First-principles data

r2SCAN+rVV10 gives C26H48Cl2P2Pd (space group P1) an atomic volume of 8.4 Å3/atom.
r²SCAN predicts that Ag3Pd3Se8 (silver palladium selenide) (space group R-3m) has an atomic volume of 22.6 Å3/atom.